PBEsol run on cuprite (copper(I) oxide), neutral vacant Cu site (Va_Cu), supercell of 24 atoms, under oxygen-rich conditions finished: defect formation energy = -0.16 eV
PBEsol run on PtNiTe2 in R3m, neutral vacant Pt site (Va_Pt), supercell size: 28 atoms, reference: pure elements finished: defect formation energy = 1.07 eV
PBE run on Ta2Nb2CuAgAl10 in I4/mmm, neutral antisite Al on the Nb sublattice (Al_Nb), supercell size: 32 atoms, reference: pure elements finished: defect formation energy = 1.12 eV
PBEsol run on NbWSe2Te2 in P3m1, neutral vacant Te site (Va_Te) (next to 3 Nb), supercell size: 24 atoms, reference: pure elements (remark: doubtful: it includes the strain energy of another functional's geometry) finished: defect formation energy = 1.58 eV
revPBE+D3(BJ) run on Al3PAs2 in P3m1, neutral vacant P site (Va_P), supercell size: 24 atoms, reference: pure elements finished: defect formation energy = 4.03 eV
PBE run on InGaAl8As10 in P1, neutral vacant Al site (Va_Al) (site 3 of 8), supercell size: 40 atoms, reference: pure elements finished: defect formation energy = 3.88 eV
r²SCAN+rVV10 run on Zr2GeSiO8 in I-4, neutral Si self-interstitial (Si_i), supercell size: 24 atoms, reference: pure elements (remark: doubtful: it includes the strain energy of another functional's geometry) finished: defect formation energy = 4.52 eV
LDA run on Bi2TiWO8 in C2, neutral vacant Bi site (Va_Bi) (site 1 of 2), supercell size: 24 atoms, reference: pure elements (remark: doubtful: it includes the strain energy of another functional's geometry) finished: defect formation energy = 7.22 eV
PBEsol+D3(BJ) run on Sb4Se3Te3 in P-1, neutral Sb vacancy (next to 2 Se and 4 Te), 30-atom cell, from the pure elements (remark: doubtful: it includes the strain energy of another functional's geometry) finished: defect formation energy = 1.79 eV
PBEsol run on Hf4CN3 in Pm-3m, neutral vacant C site (Va_C), supercell size: 32 atoms, reference: pure elements (remark: doubtful: it includes the strain energy of another functional's geometry) finished: defect formation energy = 1.84 eV
r²SCAN run on alpha-silicon nitride in P31c, neutral vacant N site (Va_N) (site 2 of 4), supercell of 28 atoms, under silicon-rich conditions (remark: doubtful: it includes the strain energy of another functional's geometry) finished: defect formation energy = 3.98 eV
PBE run on Li3PS2Se2 in P-421m, neutral vacant S site (Va_S), supercell size: 32 atoms, reference: pure elements finished: defect formation energy = 1.21 eV
AM05 run on BiFe2AlO6 in R3, neutral Li in an interstitial position (Li_i), supercell size: 40 atoms, reference: pure elements (remark: doubtful: it includes the strain energy of another functional's geometry) finished: defect formation energy = -1.93 eV
PBE run on MgZnSi2N4 in P21, neutral antisite Si on the N sublattice (Si_N) (site 2 of 4), supercell size: 32 atoms, reference: pure elements finished: defect formation energy = 6.06 eV
PBE run on YSc2InN4 in R3m, neutral vacant Y site (Va_Y), supercell size: 32 atoms, reference: pure elements finished: defect formation energy = 7.90 eV
PET-OMat-S (machine-learned potential) run on B1 tantalum monocarbide, neutral vacant Ta site (Va_Ta), supercell of 32 atoms, under tantalum-rich conditions finished: defect formation energy = 3.52 eV
PET-OMat-S+D3(BJ) (machine-learned potential) run on LuSH in P4/nmm, neutral vacant S site (Va_S), supercell size: 24 atoms, reference: pure elements finished: defect formation energy = 4.54 eV
PBEsol run on InGa2AlO6 in R3, neutral antisite In on the Al sublattice (In_Al), supercell size: 40 atoms, reference: pure elements finished: defect formation energy = 4.27 eV
rSCAN run on Ta4As3P in C2, neutral vacant Ta site (Va_Ta) (site 2 of 3), supercell size: 32 atoms, reference: pure elements (remark: doubtful: it includes the strain energy of another functional's geometry) finished: defect formation energy = 3.40 eV
r²SCAN+rVV10 run on GeBi4Te7 in P-3m1, neutral vacant Te site (Va_Te) (site 4 of 4), supercell size: 36 atoms, reference: pure elements (remark: doubtful) finished: defect formation energy = 1.82 eV
SCAN run on SnSiO4 in P-421m, neutral vacant Sn site (Va_Sn), supercell size: 24 atoms, reference: pure elements (remark: doubtful: it includes the strain energy of another functional's geometry) finished: defect formation energy = 10.37 eV
PBEsol run on cinnabar-type mercuric telluride, neutral F in an interstitial position (F_i), (0001) biaxial strain ε = +2.25%, 24-atom cell, Te-rich limit finished: defect formation energy = -1.53 eV
LDA run on Bi2Sb2Se3Te3 in P1, neutral vacant Se site (Va_Se) (next to 2 Bi and 4 Sb), supercell size: 30 atoms, reference: pure elements (remark: doubtful: it includes the strain energy of another functional's geometry) finished: defect formation energy = 2.14 eV
PBE run on Ga3AlO6 in Cm, neutral Al vacancy, 40-atom cell, from the pure elements finished: defect formation energy = 11.87 eV
WC run on HfZr3O8 in Amm2, neutral O vacancy (site 4 of 6), 24-atom cell, from the pure elements (remark: doubtful: it includes the strain energy of another functional's geometry) finished: defect formation energy = 6.36 eV
PBEsol run on SnGe7 in I-42m, neutral Sn vacancy, 32-atom cell, Sn-rich finished: defect formation energy = 2.34 eV
PET-OMat-S (machine-learned potential) run on SnSi2Ge3 in Cm, neutral Sn self-interstitial (Sn_i), supercell size: 36 atoms, reference: pure elements finished: defect formation energy = 2.99 eV
PBEsol run on cadmium metastannate in C2/m, neutral vacant Sn site (Va_Sn), supercell size: 30 atoms, reference: pure elements finished: defect formation energy = 10.34 eV
PBE run on Hf2CN in R-3m, neutral vacant Hf site (Va_Hf), supercell size: 28 atoms, reference: pure elements (remark: doubtful: it includes the strain energy of another functional's geometry) finished: defect formation energy = 4.83 eV
PET-OMAD-S (machine-learned potential) run on Nb2CN in P-3m1, neutral vacant N site (Va_N) (site 2 of 2), supercell size: 48 atoms, reference: pure elements finished: defect formation energy = 2.47 eV
PBE run on Cd2STe in R3m, neutral vacant Cd site (Va_Cd) (next to 1 S and 3 Te), supercell size: 28 atoms, reference: pure elements (remark: doubtful: it includes the strain energy of another functional's geometry) finished: defect formation energy = 1.33 eV
PBE run on BaSrNb2O6 in Fm-3m, neutral vacant Nb site (Va_Nb), supercell size: 30 atoms, reference: pure elements (remark: doubtful: it includes the strain energy of another functional's geometry) finished: defect formation energy = 2.94 eV